{"compound": "elemental silicon", "system": "nearest-neighbor Zn_Si–V_Si pair, charge -2, spin 1, about C3v symmetry, nucleus: Si with 4 Si at 2.36 to 2.37 Å, 3.99 Å from the atom with the most spin, mean of 3 alike", "method": "HSE", "remark": "the isotropic part lacks core polarization", "principal ²⁹Si hyperfine value (smallest in size) [MHz]": -8.87, "principal ²⁹Si hyperfine value (middle in size) [MHz]": -9.15, "principal ²⁹Si hyperfine value (largest in size) [MHz]": -13.6}